Compound	Symmetry	Case	Theory	Remark	Result
HF-mediated Si–O bond scission in the SiO$_2$ model cluster Si(OH)$_3$-OSiH$_3$ in water	-	no further explicit waters, etchant at 1 mol/L, associative path	ωB97M-V/C-PCM//B3LYP-D4	this method missed its lab check	Gibbs energy barrier at 25 °C (largest rise from the reactants or any minimum reached first) 101.2 kJ/mol; log10 of the Eyring rate per bond in s⁻¹ (25 °C, 1 mol/L of etchant) -4.9
aluminum–germanium co-doped tetragonal ZrO$_2$ (P42/nmc), on 6.25% and 3.12% of cation sites respectively, with 1.56% of O sites vacant as compensation	-	0 GPa, Zr$_{29}$Al$_2$GeO$_{63}$ quasirandom supercell, single configuration	r²SCAN+rVV10	the tetragonal cell is distorted, and is tetragonal only on average	mean Born effective charge of Al 3.12 e; mean Born effective charge of Zr 5.36 e; mean Born effective charge of Ge 3.96 e; mean Born effective charge of O -2.63 e
GaN (wurtzite), Yb content 8.33% of cation sites	-	0 GPa, Ga$_{44}$Yb$_4$N$_{48}$ quasirandom supercell, single configuration	r²SCAN+rVV10	not checked against measurements	electromechanical coupling kt² 3.3 %
bare (110) face of tungsten	-	HfCl4 adsorbed on a full inhibitor layer of benzaldehyde (bound by benzaldehyde → C7H5O* + ½ H2; 2.0 per nm²), less one molecule per cell,, slab cell with a surface area of 1.48 nm²	transition-state theory on rev-vdW-DF2//r²SCAN+rVV10	not checked against measurements; with estimated vibrations	Arrhenius activation energy of molecular desorption (250 °C) 2.57 eV; log10 of the rate constant of molecular desorption in s⁻¹ (150 °C) -12.3; log10 of the rate constant of molecular desorption in s⁻¹ (250 °C) -6.4; log10 of the rate constant of molecular desorption in s⁻¹ (350 °C) -2.5
elementary step MoCl$_2$* → MoCl* + Cl* on I-covered Mo(110) with 6.2 preadsorbed I atoms per nm²	-	lateral cell area: 1.12 nm²	harmonic transition-state theory on optB88-vdW//rev-vdW-DF2	the same calculation in rev-vdW-DF2 missed its lab check on clean surfaces' barriers	log10 of the forward rate constant in s⁻¹ (200 °C) 7.9; log10 of the forward rate constant in s⁻¹ (300 °C) 8.7; log10 of the forward rate constant in s⁻¹ (400 °C) 9.2; log10 of the backward rate constant in s⁻¹ (300 °C, per site at unit coverages) 3.8
alpha-quartz SiO2	P3221	C on Si's site next to interstitial H, in its lowest form at each charge	HSE06	not checked against measurements	change in formation energy at a hydrostatic volume change of -1.5% (charge -1, Fermi level at the valence band top) -8 meV; change in formation energy at a hydrostatic volume change of +1.5% (charge -1, Fermi level at the valence band top) 8 meV; change in formation energy at -2% biaxial strain in the (001) plane (charge -1, Fermi level at the valence band top) -55 meV; change in formation energy at +2% biaxial strain in the (001) plane (charge -1, Fermi level at the valence band top) 34 meV; change in formation energy at -1% strain under uniaxial stress along [100] in the most favourable orientation (charge -1, Fermi level at the valence band top) -42 meV; change in formation energy at +1% strain under uniaxial stress along [100] in the most favourable orientation (charge -1, Fermi level at the valence band top) -34 meV
Si DB with Si_2O backbonding near the interface of HfO$_2$/SiO$_2$/Si(001)	-	0.5 Å into the Si from interface 4, the lower (001) face of Si against SiO2, total charge 0, reaction: Si-H + HCl → Si-Cl + H2	r²SCAN + transition-state theory with a kT/h prefactor	one path at one site in one model; not checked against measurements	log10 of the zero-point-corrected forward rate per second (at 125 °C) 1.8; log10 of the zero-point-corrected forward rate per second (at 400 °C) 6.6; log10 of the zero-point-corrected reverse rate per second (at 125 °C) -2.8; log10 of the zero-point-corrected reverse rate per second (at 400 °C) 3.9
amorphous InGaZnO_x (In/Ga/Zn molar ratio 2/1/3)	-	O atom (bonded to 2 In, 1 Ga and 1 Zn; 2.99 Å from the defect) at an O vacancy holding one H (charge +1; as H on metal; the missing O was bonded to 1 In, 2 Ga and 1 Zn; nearest metals Ga at 1.8 Å, Zn at 2.0 Å, Ga at 2.3 Å, In at 2.6 Å and In at 3.3 Å)	r2SCAN	not checked against measurements; a learned potential made the glass; without the cell's charged background, about 0.2 eV higher per unit of positive charge; with the core hole its sign may differ	initial-state O 1s binding-energy shift (relative to its element's mean in the defect-free film) 0.33 eV; initial-state O 1s binding-energy shift (relative to the same atom without the defect) 0.09 eV
4H-carborundum	-	substitutional Mg impurity at the Si site ($\mathrm{Mg_{Si}}$), at a cubic (k) Si lattice site, total spin moment 2 μB in the 0 charge state and 1 μB in the -1 charge state	HSE06	the carrier changes its orbital on the way; from an extrapolated curve; such barriers missed their lab check, and real ones can be far lower	classical capture barrier from the configuration-coordinate curves (hole capture at charge -1) 0.19 eV
LaF$_3$(0001) facet	-	reaction LaI2* + F* → La vacancy + LaFI2(g) at a top La atom (originally bonded to 9 F), A = 1.33 nm² per surface cell	HSE06-D3(BJ)//r²SCAN+rVV10	not checked against measurements	desorption energy of the etch product 6.59 eV
shorted metal-ferroelectric-metal structure of Pca2_1 ZrO$_2$(001) with Mo(110) as top and bottom electrodes	-	8 cation planes thick, bcc Mo strained to fit the film, abrupt single-domain model, polarization counted from cubic fluorite, at the interface that the polarization points away from	r²SCAN+rVV10	not checked against measurements	areal density of contacts from the film's O to the electrode's Mo 18.8 per nm²; shortest length of contacts from the film's O to the electrode's Mo 2.06 Å; mean length of contacts from the film's O to the electrode's Mo 2.18 Å; areal density of contacts from the film's Zr to the electrode's Mo 26.3 per nm²; shortest length of contacts from the film's Zr to the electrode's Mo 2.93 Å; mean length of contacts from the film's Zr to the electrode's Mo 3.41 Å
bare alpha-Al$_2$O$_3$(0001)	-	reaction Al(CF3COO)3* + 3 H* (on O) → Al vacancy holding 3 H + Al(CF3COO)3(g) at a top Al atom (originally bonded to 3 O), A = 1.37 nm² per surface cell	ωB97M-V//r²SCAN+rVV10	not checked against measurements; a state may be metastable	desorption energy of the etch product 6.18 eV
gaseous POCl2⁻	-	singlet, anion of: dichlorooxophosphorus	ωB97X-D3(BJ)	-	harmonic wavenumber (mode 1 of 6 in ascending order) 153 cm-1; harmonic wavenumber (mode 2 of 6 in ascending order) 230 cm-1; harmonic wavenumber (mode 3 of 6 in ascending order) 288 cm-1; harmonic wavenumber (mode 4 of 6 in ascending order) 366 cm-1; harmonic wavenumber (mode 5 of 6 in ascending order) 436 cm-1; harmonic wavenumber (mode 6 of 6 in ascending order) 1238 cm-1
F-Si(100) surface (2×1, 1 F on each dimer atom)	-	etch step (*Ge)(*Si)(*SiF)SiF + HF(g) → (*Si)(*SiF)SiF2 + *GeH (HF breaking the Si-Ge back bond; Ge in place of one of the site's Si neighbours), 1.18 nm² slab model	r²SCAN+rVV10	this method missed its lab check on barriers	activation barrier (from the adsorbed state) 1.44 eV; transition-state energy (relative to the separated reactants) 1.03 eV; reverse barrier 1.69 eV
gas-phase dissociative ionization e⁻ + AsH2(NHMe) → AsH2⁺ + NHMe + 2 e⁻	-	-	r²SCAN-D4//ωB97X-D3(BJ)	not checked against measurements	thermochemical threshold energy at 0 K 11.95 eV
a-In-Ga-O (cation ratio In:Ga = 1:2)	-	Ga atom (neighbours O at 1.85, 1.86, 1.87 and 1.87 Å; nearest metal Ga at 3.03 Å; 3.97 Å from the defect) at an O vacancy (charge +1; the missing O was bonded to 4 Ga; nearest metals Ga at 1.9 Å, Ga at 2.3 Å, Ga at 2.3 Å, Ga at 2.4 Å and Ga at 3.2 Å)	r2SCAN	a learned potential made the glass; this form is never the stable one in HSE06	net s spin on the atom (in its PAW sphere) 0.002 electrons; net p spin on the atom (in its PAW sphere) 0.003 electrons; net d spin on the atom (in its PAW sphere) 0.001 electrons
OH-terminated amorphous TiO$_2$ (4.1 OH nm⁻²)	-	reaction Hf(OiPr)4 → Hf(OiPr)3* + OiPr* (Hf(OiPr)4 = tetraisopropoxohafnium), 1.46 nm² supercell, gas pressure 10 Pa	transition-state theory on rev-vdW-DF2//r²SCAN+rVV10	this method missed its lab check on sticking probabilities; a lower path may exist; one patch of a glass that a learned potential made	log10 of the rate constant of the reaction from the adsorbed state in s⁻¹ (250 °C) 7.3
amorphous MoO$_3$, OH coverage 4.1 nm⁻² (native MoOx model)	-	reaction OH* + AcOH → OAc* + H2O (AcOH = acetic acid), 1.46 nm² supercell, gas pressure 10 Pa	transition-state theory on r²SCAN+rVV10	this method missed its lab check on sticking probabilities; a lower path may exist; one patch of a glass that a learned potential made	Arrhenius activation energy of the reaction from the adsorbed state (250 °C) 0.60 eV; log10 of the prefactor of the reaction from the adsorbed state in s⁻¹ (250 °C) 12.2; log10 of the rate constant of the reaction from the adsorbed state in s⁻¹ (250 °C) 6.4; log10 of the reverse rate constant in s⁻¹ (250 °C) 12.1; log10 of the reaction probability per collision (250 °C) -1.5
Cl on O's site in amorphous In-Zn oxide (In:Zn = 2:1)	-	at an O site originally bonded to In at 2.13 Å, In at 2.17 Å, In at 2.18 Å, In at 2.24 Å	HSE06 (relaxed in HSE06)	a learned potential made the glass; not checked against measurements; one site in one model; the glass itself moved as HSE06 relaxed it	reaction energy of filling the O vacancy (negative if favourable) (from ½Cl2, charge +2 when empty and +1 when filled, Fermi level at the conduction band minimum) -0.35 eV
SiICH$_2$CHCH$_2$ adsorbed on Si-terminated MnP-type RhSi(011) (axes b < a < c)	-	-	rev-vdW-DF2	this method missed its lab check	formation energy (against CH4(g), SiH4(g), HI(g) and H2(g)) 0.19 eV
gaseous ReS2	-	name: rhenium disulfide	PBE0-D3(BJ)//ωB97X-D3(BJ)	not checked against measurements; a ground state's spin is unsure	adiabatic ionization energy 8.45 eV
gaseous Ru(iPrCp)2	-	-	PBE0-D3(BJ)	-	shortest Ru-C distance (centre to ligand) 2.168 Å; longest Ru-C distance (centre to ligand) 2.174 Å; intrinsic atomic orbital charge on the central Ru 0.58 e; Bader charge on the central Ru 0.61 e
rhombohedral barium metatitanate	-	substitutional Cu impurity at the Ti site ($\mathrm{Cu_{Ti}}$)	DD-RSH-CAM	this method missed its lab check on levels	emission width at 300 K (electron capture at charge -1) 0.79 eV
Si$_3$N$_4$ in the amorphous state	-	reaction Si-N + HCl → Si-Cl + H-N of one molecule with one Si-N bond, attack on the Si of one SiN4 unit, at a 1.66 Å bond selected for a low-lying product, leaving N shared by 3 Si at 113° and 121° to that bond	PBE0-D3(BJ) on r²SCAN+rVV10 geometries	the same calculation in r2SCAN+rVV10 missed its lab check on reaction energies; a learned potential made the glass; other bonds change too; the molecule splits at another bond first; the attacked bond doesn't fully break	reaction energy (from the free gas and the empty glass, negative if favourable) -0.36 eV